Computed values

Compound, Space group, System, Theory, Remark, "Energy of the true interstitial relative to the lowest-energy configuration, in which it occupies a host site [eV]"
MoP, P-6m2, W_i migration, PBEsol on r2SCAN geometries, not checked against measurements, 0.04
ZrB2, P6/mmm, Cd_i migration, RPBE on r2SCAN geometries, not checked against measurements, 4.61
Ta4N5, I4/m, Bi_i migration, optB86b-vdW on r2SCAN geometries, not checked against measurements, 0.74
TiSi, Pnma, "W_i migration, axes b < c < a", r²SCAN, not checked against measurements, 0.80